Calculated properties

crystal; space group; case; method; remark; surface energy [J/m2]; measured
Cd3Se2S; Cmc21, no. 36; (0 1 0) slab, t_film = 7.4 Å; PBEsol; -; 0.32; -
Ga2AlPAs2; Imm2, no. 44; (0 1 0) slab, t_film = 8.0 Å; PBE; -; 0.65; -
δ-Ni2Al3; -; (10-10) slab, t_film = 10.5 Å; PET-OMat-S (machine-learned potential); -; 2.18; -
M'-type YTaO4; -; (0 1 0) slab, t_film = 16.6 Å; PBE; -; 0.59; -
zinc blende GaBi; F-43m, no. 216; (1 1 0) slab, t_film = 9.0 Å; r²SCAN+rVV10; doubtful: it includes the strain energy of another functional's geometry; 0.51; -
KNaTe; Pnma, no. 62; (0 0 1) slab, t_film = 18.5 Å; rev-vdW-DF2; doubtful: it includes the strain energy of another functional's geometry; 0.36; -
CoCu4; C2/m, no. 12; (1 0 0) slab, t_film = 7.3 Å; MEAM (force field); -; 1.44; -
B2 TiZn; -; (1 1 0) slab, t_film = 8.8 Å; PBE; doubtful: it includes the strain energy of another functional's geometry; 2.11; -
IrNiGe2; Pmn21, no. 31; (1 0 0) slab, t_film = 3.6 Å; PBE; doubtful: it includes the strain energy of another functional's geometry; 1.15; -
ZrTiSi4; Amm2, no. 38; (0 1 0) slab, t_film = 9.0 Å; PBE; doubtful: it includes the strain energy of another functional's geometry; 1.88; -
LiAlPI; R3m, no. 160; (11-20) slab, t_film = 4.2 Å; r²SCAN; doubtful: it includes the strain energy of another functional's geometry; -0.46; -
PtPd2Bi3; R-3c, no. 167; (11-20) slab, t_film = 3.7 Å; PBEsol; -; 0.69; -
FeNiP4; P2/m, no. 10; (1 1 0) slab, t_film = 7.5 Å; PET-OMat-S (machine-learned potential); -; 0.86; -
PbSbS2Br; C2/m, no. 12; (1 0 0) slab, t_film = 20.5 Å; PBEsol; -; 0.27; -
CaCd2P2; P-3m1, no. 164; (11-20) slab, t_film = 4.3 Å; SevenNet-l3i5 (machine-learned potential); -; 0.61; -
WMo; Cmmm, no. 65; (0 1 0) slab, t_film = 11.2 Å; PBEsol; doubtful: it includes the strain energy of another functional's geometry; 3.47; -
CaN2; I4/mmm, no. 139; (1 0 0) slab, t_film = 9.0 Å; PBE+D3; -; 0.85; -
MnP-type PdGe; Pnma, no. 62; (0 1 0) slab, t_film = 5.3 Å; PET-OMAD-S (machine-learned potential); -; 1.25; -
PtCdAl4; R-3m, no. 166; (11-20) slab, t_film = 6.4 Å; PBEsol; -; 1.20; -
L12 Ni3Fe; -; (1 1 1) slab, t_film = 4.0 Å; PBE; doubtful: it includes the strain energy of another functional's geometry; 1.97; -
Ti2CN; R-3m, no. 166; (10-10) slab, t_film = 4.3 Å; PET-OMat-S (machine-learned potential); -; 3.10; -
zinc blende InSb; F-43m, no. 216; (1 1 0) slab, t_film = 9.2 Å; r²SCAN; -; 0.44; -
RuAl2; P-3m1; (10-10) surface, 19.8 Å film; r²SCAN; doubtful: it includes the strain energy of another functional's geometry; 1.73; -
hcp Ag; P63/mmc; (10-10) surface, 12.3 Å film; EAM (force field); -; 0.66; Ag (Fm-3m): mean surface energy = 1.13 J/m² (solid-vapor)